When the initially bare hexagonal La2O3(0001) surface with 2 Br in place of each of 1.7 O per nm² (lateral cell area of 1.20 nm²) is calculated with r2SCAN+rVV10, the ΔV_vac relative to the unmodified surface, referenced to the bulk-like potential in the slab interior is 1.40 eV. We ran r2SCAN+rVV10 on an initially clean TiO2-ended tetragonal SrTiO3(001) slab in which 0.8 O nm⁻² have each been replaced by 2 Cl (lateral cell area of 1.21 nm²) and found that its ΔV_vac relative to the unmodified surface, referenced to the bulk-like potential in the slab interior is 0.80 eV. When GaN(10-10), with one OH on each top Ga and one H on each top N, after replacing 6.1 OH per nm² by F (0.99 nm² cell) is calculated with r2SCAN+rVV10, the ΔV_vac relative to the unmodified surface, referenced to the bulk-like potential in the slab interior is 1.53 eV. We ran HSE06//r2SCAN+rVV10 on Cl-terminated Ge(100)-(2×1) (one Cl on each dimer atom) after adsorption of 12.5 O per nm² (lateral cell area of 1.28 nm²) (remark: a rebuilt layer, which a real surface needn't reach; r2SCAN+rVV10 missed its lab check on level shifts) and found that its ΔV_vac relative to the unmodified surface, referenced to the bulk-like potential in the slab interior is -0.16 eV. When a rearranged, initially bare monoclinic ZrO2(001) surface at an adsorbed HCl coverage of 0.9 nm⁻² (lateral cell area of 1.07 nm²) is calculated with rev-vdW-DF2//r2SCAN+rVV10, the ΔV_vac relative to the unmodified surface, referenced to the bulk-like potential in the slab interior is -0.26 eV. We ran HSE06//r2SCAN+rVV10 on Br-substituted H/4H-SiC(0001) (one H atop each outermost Si, 1.0 H per nm² replaced) (lateral cell area of 0.98 nm²) (remark: on the hexagonally stacked one of this polytype's two terraces; r2SCAN+rVV10 missed its lab check on level shifts) and found that its ΔV_vac relative to the unmodified surface, referenced to the bulk-like potential in the slab interior is 0.16 eV. We ran RPBE//r2SCAN+rVV10 on rearranged fluorinated wurtzite-type ZnO(10-10) with surface F, after 2-for-1 replacement of oxygen by fluorine (3.0 O replaced per nm²) (lateral cell area of 1.34 nm²) (remark: a rebuilt layer, which a real surface needn't reach) and found that its ΔV_vac relative to the unmodified surface, referenced to the bulk-like potential in the slab interior is 0.38 eV. We ran RPBE//r2SCAN+rVV10 on initially bare diamond(100), with symmetric dimers (2×1), after adsorbing 1.0 HF per nm² (1.01 nm² cell) (remark: r2SCAN+rVV10 missed its lab check on level shifts; r2SCAN+rVV10's magnetism here may be an artefact) and found that its ΔV_vac relative to the unmodified surface, referenced to the bulk-like potential in the slab interior is -0.07 eV. When rutile SnO2(110) after hydroxylation to 4.7 terminal and 4.7 bridging OH per nm² and Br exchange of 0.8 OH per nm² (lateral cell area of 1.29 nm²) is calculated with HSE06//r2SCAN+rVV10 (remark: sensitive to the slab's thickness), the ΔV_vac relative to the unmodified surface, referenced to the bulk-like potential in the slab interior is 0.18 eV. We ran RPBE//r2SCAN+rVV10 on initially adsorbate-free Si(111)-(2×2) with adatoms and rest atoms, bearing 2.0 adsorbed HF per nm² (lateral cell area of 1.53 nm²) (remark: a rebuilt layer, which a real surface needn't reach; r2SCAN+rVV10 missed its lab check on level shifts) and found that its ΔV_vac relative to the unmodified surface, referenced to the bulk-like potential in the slab interior is 0.27 eV. We ran rev-vdW-DF2//r2SCAN+rVV10 on AlN(0001) with 75% of the surface Al atoms terminated by OH and 25% by H2O, after adsorption of 2.0 HCl/nm² (lateral cell area of 1.00 nm²) (remark: a rebuilt layer, which a real surface needn't reach; the polar slab has an unscreened field; the starting surface has a lower form) and found that its ΔV_vac relative to the unmodified surface, referenced to the bulk-like potential in the slab interior is 1.23 eV.